HSE predicts that an O atom (bonded to 1 H at 0.97 Å, 2 Zn at 2.05 to 2.15 Å and 1 In at 2.30 Å; bonded to the added H; 5.2 Å into the amorphous InGaZnO4 from the interface) at interstitial H (charge +1; 6.0 Å into the amorphous InGaZnO4 from the interface) in a stack of amorphous SiO2 on amorphous InGaZnO4 (remark: one small model of the interface) has an intrinsic-atomic-orbital (IAO) charge of O (ground state) of -0.98 e. r²SCAN gives a Ga atom (bonded to 4 O; 3.93 Å from the defect) at an O vacancy (charge +2; the missing O was bonded to 1 Ga and 3 Zn; nearest metals Ga at 2.1 Å, Zn at 2.2 Å, Zn at 2.2 Å, Zn at 2.2 Å and Ga at 3.0 Å) in amorphous ternary oxide containing gallium and zinc in a mole ratio of 1 to 1 (remark: such values missed their lab check; a learned potential made the glass; includes a lasting rearrangement of the glass) a quadrupole coupling C_Q of ⁷¹Ga of -13.7 MHz and a field-gradient asymmetry η of 0.65. DD-r²SCAN gives the complex formed by a substitutional nitrogen impurity and the oxygen interstitial in c-Si (minimum-energy configuration at every charge state) a relaxation volume (charge 0) of -7.1 Å³, a slope of the formation energy with tensile biaxial strain in the (001) plane (charge 0, minimum over orientations) of 46 meV/%, a slope of the formation energy with tensile biaxial strain in the (001) plane (charge 0, maximum over orientations) of 69 meV/%, a slope of the formation energy with tensile strain under uniaxial stress along [110] (charge 0, minimum over orientations) of -95 meV/% and a slope of the formation energy with tensile strain under uniaxial stress along [110] (charge 0, maximum over orientations) of 138 meV/%. r²SCAN ΔSCF on r²SCAN+rVV10 geometries predicts that a C atom (in C9H17HfN2; bonded to H, 2 C and Hf; one of 5 alike) of the adsorbed product of the step HfCp(NMe2)3 → Hf(C5H5)(NMe2)2* + NMe2* on bare monoclinic HfO2(-111) (coverage 0.76 per nm²) (remark: its lab check passed, but had no case like this; the product may have lower forms) has a core-level C 1s binding energy (from the vacuum level of the adsorbate-free surface, calibrated to one measured line) of 289.97 eV. HSE predicts that O interstitial in amorphous In-Ga-Zn-O (In:Ga:Zn = 4:1:1) (at a site where it rests at charge 0 as a peroxide ion, with O bonded to In at 2.32 Å, In at 2.35 Å, Zn at 2.49 Å, and O bonded to In at 2.24 Å, In at 2.27 Å, In at 2.62 Å) (remark: a learned potential made the glass; not checked against measurements, and a related check on crystals missed; the RPA puts such levels lower in energy; one site in one model; includes a lasting rearrangement of the glass) has a transition level below conduction band (0/-2) of 0.58 eV. r²SCAN+rVV10 predicts that ClF3 adsorbed on bare α-quartz SiO2(0001), closed by siloxane bridges (coverage 0.70 per nm², intact) has a deformation energy of the surface of 0.01 eV, a deformation energy of the adsorbate of 0.00 eV, an interaction energy of the deformed adsorbate and surface of -0.36 eV, a nonlocal dispersion term of the adsorption energy of -0.17 eV, a zero-point energy change on adsorption of 0.02 eV and a highest harmonic wavenumber of the adsorbate of 739 cm-1. r²SCAN + one-dimensional multiphonon theory with HSE06 coupling predicts that phosphorus substituting for aluminum in α-Al2O3 (total magnetic moment 0 μB for q = -2 and 1 μB for q = -3) (remark: one charge is never the lowest (negative U); such values missed their lab check badly, and real capture can be far faster) has a direct multiphonon capture cross-section at 300 K (electron capture at charge -2) of 1.4e-23 cm². optB88-vdW//r²SCAN+rVV10 predicts that the reaction RuCp2 → C10H9Ru* + H* (by C-H scission; RuCp2 = bis(cyclopentadienyl)ruthenium) at a full inhibitor layer of butylphosphonic acid (bound by BuPO3H2 → PC4H10O3* + ½ H2; 5.4 per nm²) on bare copper(111) (simulation cell cross-section 1.48 nm²) (remark: not checked against measurements; a surface atom is drawn up, over an unknown barrier; an inhibitor lifts off the surface, over an unknown barrier; from a constrained structure, not a true saddle; includes a rearrangement of the surface; the inhibitors move aside, over an unknown barrier) has a transition-state energy (relative to the separated reactants) of 3.11 eV, an activation barrier (from the adsorbed state) of 3.69 eV and a shift of the transition-state energy by the inhibitor (inhibited less uninhibited surface, each at its best site) of 2.71 eV. ωB97M-V//ωB97X-D3(BJ) predicts that loss of neutral CO from Ru(C2H4)(CO)3⁻ to form Ru(C2H4)(CO)2⁻ in the gas phase (remark: not checked against measurements) has a dissociation energy at 0 K of 1.49 eV. transition-state theory on rev-vdW-DF2//r²SCAN+rVV10 gives the reaction Ge-H* + SiH3Cl → Ge-SiH2Cl* + H2 on dimerized Ge(100)-(2×1) surface saturated with one H atom per dimer atom (A = 1.28 nm², P = 10 Pa) (remark: this method missed its lab check on sticking probabilities; with estimated vibrations) a log10 of the net rate per site in s⁻¹, ignoring competing reactions (150 °C) of -18.2, a log10 of the net rate per site in s⁻¹, ignoring competing reactions (250 °C) of -14.5, a log10 of the net rate per site in s⁻¹, ignoring competing reactions (350 °C) of -12.0 and a log10 of the net rate per site in s⁻¹, ignoring competing reactions (450 °C) of -10.1. PBE0-D3(BJ)//ωB97X-D3(BJ) predicts that gaseous Ni(O)H⁺ (triplet, rearranged, cation of: hydridooxonickel) (remark: the singlet is spin-contaminated, so the true gap is probably about twice this) has an electronic energy of the singlet relative to the triplet of 0.45 eV. r²SCAN-D4//ωB97X-D3(BJ) gives the gas-phase reaction Ru(C2H5)Cp(CO) + Si(OH)(OSiH3)3 → RuH(OSi(OSiH3)3)(C2H5)Cp(CO) (second reactant: a molecular model of a lone silanol; surface modeled: silica) (remark: not checked against measurements) an activation enthalpy at 298 K (from separated reactants, singlet path) of 42.6 kJ/mol.